Pt2Si in No. 139, suspended (001)-oriented film, 1.29 nm in thickness,, conduction along [010] at 300 K, 9 layers of atoms, each face ending in silicon by PBEsol + non-self-consistent spin-orbit coupling on rescaled r²SCAN geometries (remark: not checked against measurements) => Sharvin conductance per unit width with EF shifted by -0.2 eV 6.86 G₀/nm, Sharvin conductance per unit width with EF shifted by -0.1 eV 6.38 G₀/nm, Sharvin conductance per unit width with EF shifted by +0.1 eV 5.89 G₀/nm, Sharvin conductance per unit width with EF shifted by +0.2 eV 6.06 G₀/nm
Al3Hf in No. 139, suspended (101)-oriented film, 0.45 nm in thickness,, Al3Ti-type (D022), 5 atomic planes, Al termination on both sides, truncated 0.90 Å above the next Al layer, 300 K, transport direction [010] by PBEsol on rescaled r²SCAN geometries (remark: not checked against measurements) => Sharvin conductance per unit width with EF shifted by -0.2 eV 3.24 G₀/nm, Sharvin conductance per unit width with EF shifted by -0.1 eV 3.57 G₀/nm, Sharvin conductance per unit width with EF shifted by +0.1 eV 5.51 G₀/nm, Sharvin conductance per unit width with EF shifted by +0.2 eV 5.56 G₀/nm
NbAs in No. 109, suspended (112)-oriented film, 0.68 nm in thickness,, 6 atomic planes, asymmetric terminations, Nb-terminated upper surface with an ordered array of 3.2 F adatoms per nm², 300 K, current parallel to [11-1] by DFT (r2SCAN) (remark: not checked against measurements; magnetic here, unlike the bulk, perhaps spuriously; functionals differ widely on its moments; very sensitive to the Fermi level) => Sharvin conductance per unit width with EF shifted by -0.2 eV 0.838 G₀/nm, Sharvin conductance per unit width with EF shifted by -0.1 eV 0.305 G₀/nm, Sharvin conductance per unit width with EF shifted by +0.1 eV 1.66 G₀/nm, Sharvin conductance per unit width with EF shifted by +0.2 eV 2.41 G₀/nm
Ta2N in P-3m1, free-standing 2.45 nm thick (0001) film, 15 atomic layers, both faces Ta-terminated and cut 1.26 Å above the next N layer, 300 K, current along [11-20] by RPBE on rescaled r²SCAN geometries (remark: not checked against measurements) => Sharvin conductance per unit width with EF shifted by -0.2 eV 19.9 G₀/nm, Sharvin conductance per unit width with EF shifted by -0.1 eV 17.8 G₀/nm, Sharvin conductance per unit width with EF shifted by +0.1 eV 17.0 G₀/nm, Sharvin conductance per unit width with EF shifted by +0.2 eV 16.7 G₀/nm